Simulation summary

Crystal  Case  Functional  Remark  Result
amorphous Si3N4 with 4.3×10¹⁴ cm⁻² NH2 and 4.3×10¹⁴ cm⁻² NH  tetrakis(dimethylamido)hafnium adsorbed on a full inhibitor layer of 1,2-ethanedithiol (bound by ethanedithiol + NH2* → C2H5S2* + NH3; 3.4 per nm²), less one molecule per cell,, 1.16 nm² periodic slab model  transition-state theory on optB88-vdW//r2SCAN+rVV10  not checked against measurements; one patch of a glass that a learned potential made; the reference layer relaxed to a lower form; the slab has a lower form; with estimated vibrations  Arrhenius E_des for intact molecular desorption at 250 °C 1.10 eV; log10 of the rate coefficient for molecular desorption in s⁻¹ at 150 °C 7.3; log10 of the rate coefficient for molecular desorption in s⁻¹ at 250 °C 9.8; log10 of the rate coefficient for molecular desorption in s⁻¹ at 350 °C 11.5
bare Ru(0001) surface  H2 adsorbed on a full inhibitor layer of CF3COOH (bound by CF3COOH → C2O2F3* + ½ H2; 6.3 per nm²), 1.57 nm² periodic slab model  transition-state theory on optB88-vdW//r2SCAN+rVV10  r2SCAN+rVV10 missed its lab check on layers' densities and losses  Arrhenius E_des for intact molecular desorption at 250 °C 0.31 eV; log10 of the rate coefficient for molecular desorption in s⁻¹ at 150 °C 11.6; log10 of the rate coefficient for molecular desorption in s⁻¹ at 250 °C 12.3; log10 of the rate coefficient for molecular desorption in s⁻¹ at 350 °C 12.8; log10 of the rate coefficient for molecular desorption in s⁻¹ at 450 °C 13.1
OH-terminated amorphous SiO2 (4.1 OH nm⁻²)  bis(ethylcyclopentadienyl)ruthenium adsorbed on a full inhibitor layer of (dimethylamino)dimethyl(3,3,3-trifluoropropyl)silane (bound by SiMe2(C2H4CF3)(NMe2) + H* → SiC5H10F3* + C2H7N; 2.1 per nm²), less one molecule per cell,, 1.45 nm² periodic slab model  transition-state theory on HSE06-D3(BJ)//r2SCAN+rVV10  not checked against measurements; one patch of a glass that a learned potential made; the slab has a lower form; with estimated vibrations  Arrhenius E_des for intact molecular desorption at 250 °C 1.09 eV; log10 of the rate coefficient for molecular desorption in s⁻¹ at 150 °C 5.3; log10 of the rate coefficient for molecular desorption in s⁻¹ at 250 °C 7.8; log10 of the rate coefficient for molecular desorption in s⁻¹ at 350 °C 9.4
disordered RuO2 layer on Ru(0001), with 3.8 OH per nm² (a model of ruthenium's native oxide)  dicarbonyl(cyclopentadienyl)(ethyl)ruthenium adsorbed, 1.57 nm² cell  transition-state theory on rev-vdW-DF2//r2SCAN+rVV10  not checked against measurements; its electronic state is in doubt; one patch of a glass that a learned potential made  Arrhenius E_des for intact molecular desorption at 250 °C 0.71 eV; log10 of the rate coefficient for molecular desorption in s⁻¹ at 150 °C 9.6; log10 of the rate coefficient for molecular desorption in s⁻¹ at 250 °C 11.3; log10 of the rate coefficient for molecular desorption in s⁻¹ at 350 °C 12.4; log10 of the rate coefficient for molecular desorption in s⁻¹ at 450 °C 13.1
amorphous MoO3 with 4.1 OH per nm² (a model of molybdenum's native oxide), carrying the product of O-H* + Ru(EtCp)(NC4H4) → O-Ru(EtCp)* + pyrrole  H2 adsorbed, 1.46 nm² periodic slab model  transition-state theory on HSE06-D3(BJ)//r2SCAN+rVV10  not checked against measurements; one patch of a glass that a learned potential made; the precursor's own reaction is doubtful  Arrhenius E_des for intact molecular desorption at 250 °C 0.04 eV; log10 of the rate coefficient for molecular desorption in s⁻¹ at 150 °C 12.1; log10 of the rate coefficient for molecular desorption in s⁻¹ at 250 °C 12.2; log10 of the rate coefficient for molecular desorption in s⁻¹ at 350 °C 12.2; log10 of the rate coefficient for molecular desorption in s⁻¹ at 450 °C 12.3
amorphous HfO2 with 6.7 F per nm²  Mo(CO)6 adsorbed, 1.19 nm² cell  transition-state theory on HSE06-D3(BJ)//r2SCAN+rVV10  not checked against measurements; includes a rearrangement of the surface; one patch of a glass that a learned potential made; the slab has a lower form  Arrhenius E_des for intact molecular desorption at 250 °C 0.88 eV; log10 of the rate coefficient for molecular desorption in s⁻¹ at 150 °C 7.1; log10 of the rate coefficient for molecular desorption in s⁻¹ at 250 °C 9.1; log10 of the rate coefficient for molecular desorption in s⁻¹ at 350 °C 10.4; log10 of the rate coefficient for molecular desorption in s⁻¹ at 450 °C 11.4
bare Mo(110) surface  MoO2Cl2 adsorbed on a full inhibitor layer of butyltrihydroxysilane (bound by Si(nBu)(OH)3 → SiC4H11O3* + ½ H2; 5.2 per nm²), 1.54 nm² periodic slab model  transition-state theory on rev-vdW-DF2//r2SCAN+rVV10  not checked against measurements; the adsorbed precursor is ionized, so this holds only at about one per cell; the reference layer relaxed to a lower form; with estimated vibrations  Arrhenius E_des for intact molecular desorption at 400 °C 0.67 eV; log10 of the rate coefficient for molecular desorption in s⁻¹ at 250 °C 9.9; log10 of the rate coefficient for molecular desorption in s⁻¹ at 400 °C 11.4; log10 of the rate coefficient for molecular desorption in s⁻¹ at 550 °C 12.3
bare Cu(100)  MoCl5 adsorbed on a full inhibitor layer of butanethiol (bound by BuSH → C4H9S* + ½ H2; 5.9 per nm²), 1.01 nm² cell  transition-state theory on rev-vdW-DF2//r2SCAN+rVV10  not checked against measurements; each molecule is taken to wait as the bound ion; the adsorbed precursor is ionized, so this holds only at about one per cell; with estimated vibrations  Arrhenius E_des for intact molecular desorption at 400 °C 0.98 eV; log10 of the rate coefficient for molecular desorption in s⁻¹ at 250 °C 7.4; log10 of the rate coefficient for molecular desorption in s⁻¹ at 400 °C 9.5; log10 of the rate coefficient for molecular desorption in s⁻¹ at 550 °C 10.8